- beta-silicon nitride (P6$_3$/m), $\mathrm{Fe_{Si}}$, charge 0, spin 2, about Cs symmetry, nucleus: N with 2 Si at 1.70 to 1.71 Å and 1 Fe at 1.86 Å, 1.86 Å from the atom with the most spin, mean of 2 alike: r²SCAN on HSE06 geometries (remark: the ground state is unsure) quadrupole coupling eQVzz/h of ¹⁴N -0.76 MHz, net spin on the atom (in its Voronoi cell) 0.168 electrons